First-principles data

Task: estimate the r2SCAN on r2SCAN+rVV10 geometries result for 2H-MoS2 (P63/mmc) with N on 1.56% of the S sites (5.8×10²⁰ cm⁻³) (bulk layered crystal, periodic array of neutral dopants, at the undoped r2SCAN+rVV10 lattice) (remark: not checked against measurements).
Answer: change from spin-orbit coupling in the Fermi level's depth in the band (undoped host with as many holes in rigid bands) 0.000 eV

Q: What does r2SCAN give for BAs (F-43m) with Se on 3.12% of the As sites (1.1×10²¹ cm⁻³) (periodic array of neutral dopants, at the undoped r2SCAN lattice) (remark: not checked against measurements)?
A: The change from spin-orbit coupling in the Fermi level's depth in the band (undoped host with as many electrons in rigid bands) is 0.000 eV.

Task: estimate the r2SCAN result for Sn-doped cubic BN (F-43m) with 6.25% of the B sites substituted (5.3×10²¹ cm⁻³) (neutral dopants on a regular lattice, r2SCAN cell of the dopant-free crystal) (remark: not checked against measurements).
Answer: change from spin-orbit coupling in the Fermi level's depth in the band (undoped host with as many electrons in rigid bands) 0.000 eV

Task: estimate the r2SCAN result for CdTe (F-43m) with As on 6.25% of the Te sites (9.0×10²⁰ cm⁻³) (periodic array of neutral dopants, at the undoped r2SCAN+rVV10 lattice) (remark: not checked against measurements).
Answer: change from spin-orbit coupling in the Fermi level's depth in the band (undoped host with as many holes in rigid bands) 0.146 eV

Q: What does r2SCAN give for α-Ga2O3 (R-3c) with Nb on 1.56% of the Ga sites (6.5×10²⁰ cm⁻³) (periodic array of neutral dopants, at the undoped r2SCAN lattice) (remark: not checked against measurements; dopant states pin the Fermi level, so the carrier count is an estimate)?
A: The change from spin-orbit coupling in the Fermi level's depth in the band (undoped host with as many electrons in rigid bands) is 0.000 eV.

Task: estimate the r2SCAN result for heavily doped CdTe (F-43m) with 3.12% substitution of Cd by Li ([Li] = 4.5×10²⁰ cm⁻³) (r2SCAN+rVV10-optimized lattice of the undoped material, ordered uncharged dopants) (remark: not checked against measurements).
Answer: change from spin-orbit coupling in the Fermi level's depth in the band (undoped host with as many holes in rigid bands) 0.107 eV